{"formula": "Sn3Si5", "sg": "Amm2", "case": "neutral Si vacancy (site 1 of 4), 32-atom cell", "xc": "GGA-PBEsol", "calculated gap between the highest occupied and lowest unoccupied levels [eV]": 0.000}
{"formula": "In2S2Se", "sg": "C2", "xc": "RPBE", "calculated gap between the highest occupied and lowest unoccupied levels [eV]": 0.000}
{"formula": "zinc-blende ZrC", "sg": "F-43m", "case": "neutral Zr interstitial, 32-atom cell", "xc": "GGA-PBE", "remark": "doubtful: the moment doesn't fit the electron count, so bands are partly filled on this k-mesh", "calculated gap between the highest occupied and lowest unoccupied levels [eV]": 0.000}
{"formula": "P1 Pb1 S4 Tl1", "sg": "Pnma, orthorhombic", "case": "As_P defect, substituted fraction x = 1/4", "xc": "HSE06@PBE", "calculated gap between the highest occupied and lowest unoccupied levels [eV]": 2.223}
{"formula": "Ge1 Ru1", "sg": "Pm-3m, cubic", "case": "Au_Ru defect, substituted fraction x = 1/16", "xc": "r²SCAN", "calculated gap between the highest occupied and lowest unoccupied levels [eV]": 0.000}
{"formula": "Mo1 O6 W1", "sg": "P4mm, tetragonal", "case": "N_O defect (next to 1 W), x_N = 16.7%", "xc": "r²SCAN", "calculated gap between the highest occupied and lowest unoccupied levels [eV]": 0.000}
{"formula": "Ge7 Si1", "sg": "P3m1, trigonal", "case": "Sb_Ge defect (site 2 of 7), substituted fraction x = 1/28", "xc": "GGA-PBEsol", "calculated gap between the highest occupied and lowest unoccupied levels [eV]": 0.000}
{"formula": "Pt4 Se7 Te1", "case": "Sb_Se defect (site 6 of 7) in a sheet, x_Sb = 14.3%", "xc": "GGA-PBE", "calculated gap between the highest occupied and lowest unoccupied levels [eV]": 0.000}
{"formula": "Cd3ZnS2Se2", "sg": "R3m", "case": "Cl substituting for S (next to 4 Cd), 25% Cl", "xc": "GGA-PBEsol", "calculated gap between the highest occupied and lowest unoccupied levels [eV]": 0.000}
{"formula": "SiC (silicon carbide)", "sg": "Imm2, orthorhombic", "case": "In_Si defect (site 2 of 3), substituted fraction x = 1/15", "xc": "GFN1-xTB (tight binding)", "calculated gap between the highest occupied and lowest unoccupied levels [eV]": 0.000}
{"formula": "ScGeSbTe4", "case": "neutral Te-on-Sb antisite in a sheet, 28-atom cell", "xc": "GGA-PBEsol", "calculated gap between the highest occupied and lowest unoccupied levels [eV]": 0.000}
{"formula": "Mo3 S3 Se5 W1", "sg": "P3m1, trigonal", "case": "neutral W_i defect, supercell size: 36 atoms", "xc": "r2SCAN+rVV10", "remark": "doubtful: the cells may differ in a second way, such as a distortion that only some of them made, so their differences needn't come from the stated change", "calculated gap between the highest occupied and lowest unoccupied levels [eV]": 0.000}
{"formula": "Ca1 Cu2 Se4 Sn1", "sg": "I-4, tetragonal", "case": "Ni_Cu defect (site 1 of 2), substituted fraction x = 1/8", "xc": "PW91", "calculated gap between the highest occupied and lowest unoccupied levels [eV]": 0.000}
{"formula": "Bi3Sb3Se4Te5", "sg": "P1", "case": "Cl substituting for Se (site 3 of 4), 1 in 8", "xc": "optB88-vdW", "calculated gap between the highest occupied and lowest unoccupied levels [eV]": 0.000}
{"formula": "Bi1 Sb3 Te6", "sg": "Cm, monoclinic", "xc": "r2SCAN+rVV10", "calculated gap between the highest occupied and lowest unoccupied levels [eV]": 0.124}
{"formula": "D019 trititanium aluminide", "xc": "revPBE", "calculated gap between the highest occupied and lowest unoccupied levels [eV]": 0.000}
{"formula": "Ge3 Si3 Sn2", "sg": "P3m1, trigonal", "case": "In_Ge defect (site 3 of 3), substituted fraction x = 1/12", "xc": "r2SCANh", "remark": "doubtful: the moment doesn't fit the electron count, so bands are partly filled on this k-mesh", "calculated gap between the highest occupied and lowest unoccupied levels [eV]": 0.000, "net spin magnetic moment per cell [μ_B]": 0.538, "largest atomic spin magnetic moment [μ_B]": 0.082}
{"formula": "As1 In5 Sb4", "sg": "I-4m2, tetragonal", "case": "Ti_In defect (site 3 of 3), x_Ti = 20%", "xc": "HSE", "calculated gap between the highest occupied and lowest unoccupied levels [eV]": 0.096, "net spin magnetic moment per cell [μ_B]": 0.999, "largest atomic spin magnetic moment [μ_B]": 0.916}
{"formula": "GeSi2O6", "sg": "C2", "case": "N substituting for O (site 3 of 3), 16.7% N", "xc": "HSE06@PBE", "calculated gap between the highest occupied and lowest unoccupied levels [eV]": 2.655, "net spin magnetic moment per cell [μ_B]": 1, "largest atomic spin magnetic moment [μ_B]": 0.299}
{"formula": "Bi4 La1 Li6 Y1", "sg": "P2/m, monoclinic", "xc": "rSCAN", "calculated gap between the highest occupied and lowest unoccupied levels [eV]": 0.094}
{"formula": "wurtzite cadmium(II) oxide", "xc": "GGA-PBEsol", "calculated gap between the highest occupied and lowest unoccupied levels [eV]": 0.000}
{"formula": "MnSe (manganese(II) selenide)", "sg": "P-3m1, trigonal", "case": "neutral O_i defect, supercell size: 36 atoms", "xc": "LDA", "calculated gap between the highest occupied and lowest unoccupied levels [eV]": 0.000}
{"formula": "chalcopyrite copper gallium selenide", "case": "Ge_Ga defect, substituted fraction x = 1/8", "xc": "PBE+D3(BJ)", "calculated gap between the highest occupied and lowest unoccupied levels [eV]": 0.000}
{"formula": "Ge2 S1 Te1", "sg": "Pm, monoclinic", "xc": "HSE", "calculated gap between the highest occupied and lowest unoccupied levels [eV]": 0.059}
{"formula": "Hg1 Mg1 Se1 Te1", "sg": "P3m1, trigonal", "xc": "GGA-PBE", "calculated gap between the highest occupied and lowest unoccupied levels [eV]": 0.000}
{"formula": "Mo1 S1 Te3 W1", "sg": "P3m1, trigonal", "case": "neutral V_Mo defect, supercell size: 24 atoms", "xc": "HSE", "remark": "doubtful: the moment doesn't fit the electron count, so bands are partly filled on this k-mesh", "calculated gap between the highest occupied and lowest unoccupied levels [eV]": 0.000, "net spin magnetic moment per cell [μ_B]": 1.5, "largest atomic spin magnetic moment [μ_B]": 0.440}
{"formula": "Ga1 In2 N3", "sg": "P3m1, trigonal", "case": "neutral V_In defect (site 3 of 4), supercell size: 36 atoms", "xc": "HSE", "calculated gap between the highest occupied and lowest unoccupied levels [eV]": 0.423, "largest atomic spin magnetic moment [μ_B]": 0.550}
{"formula": "Al1 As3 Ga3 Sb1", "sg": "Pm, monoclinic", "case": "neutral V_Al defect, supercell size: 32 atoms", "xc": "GGA-PBEsol", "calculated gap between the highest occupied and lowest unoccupied levels [eV]": 0.000}
{"formula": "W3MoSe6Te2", "sg": "P-6m2", "case": "neutral W-on-Se antisite (site 1 of 3), 36-atom cell", "xc": "HSE", "remark": "doubtful: the step to a band edge, which was taken from another method's bands, may not hold here", "calculated gap between the highest occupied and lowest unoccupied levels [eV]": 0.000}
{"formula": "S1 Se7 W4", "sg": "P3m1, trigonal", "case": "neutral W_i defect, supercell size: 36 atoms", "xc": "GGA-PBE", "calculated gap between the highest occupied and lowest unoccupied levels [eV]": 0.000}
{"formula": "cuprite-type Ag2O", "sg": "Pn-3m", "case": "F substituting for O, 1 in 8", "xc": "vdW-DF-C09", "calculated gap between the highest occupied and lowest unoccupied levels [eV]": 0.000}
{"formula": "As1 Nb2 P1", "sg": "Pc, monoclinic", "case": "Ti_Nb defect (site 1 of 2), substituted fraction x = 1/16", "xc": "AM05", "calculated gap between the highest occupied and lowest unoccupied levels [eV]": 0.000}